Calculated properties

Compound  Symmetry  Case  Method  Remark  Surface energy [J m-2]
tetragonal ScGeTe(100) slab  P4/nmm, No. 129  slab thickness = 17.2 Å  GGA-PBEsol  -  1.08
rhombohedral Ti2RhC(11-20) slab  R-3m, No. 166  slab thickness = 4.4 Å  HSE  doubtful: it includes the strain energy of another functional's geometry  2.68
orthorhombic In2PAs(010) slab  Pmn21, No. 31  slab thickness = 17.0 Å  HISS  doubtful: it includes the strain energy of another functional's geometry  0.64
cubic TiMo3(110) slab  Fm-3m, No. 225  slab thickness = 4.4 Å  r²SCAN+SOC  -  2.72
RuNbO4  P-421m  (100) surface, 9.6 Å film  HSE  doubtful: it includes the strain energy of another functional's geometry  1.10
monoclinic Pd8Si2P(110) slab  C2/m, No. 12  slab thickness = 11.6 Å  PET-OMat-S (machine-learned potential)  -  1.37
tetragonal Cu2InAlTe4(100) slab  I-42m, No. 121  slab thickness = 15.2 Å  PET-OMAD-S (machine-learned potential)  -  0.57
Ta3MoGa2C2  P3m1  (11-20) surface, 6.2 Å film  HISS+SOC  doubtful: it includes the strain energy of another functional's geometry  2.76
SrAgBi  R-3m  (11-20) surface, 5.0 Å film  HSE  doubtful: it includes the strain energy of another functional's geometry  0.54
Co2Pt2Cu  Imm2  (010) surface, 3.6 Å film  HSE  doubtful: it includes the strain energy of another functional's geometry  1.62
orthorhombic Co6Al5Ge(010) slab  Cmmm, No. 65  slab thickness = 18.0 Å  BEEF-vdW  doubtful: it includes the strain energy of another functional's geometry  2.01
tetragonal Ti2Co2Cu(101) slab  P4/mbm, No. 127  slab thickness = 10.5 Å  GGA-PBEsol  -  2.26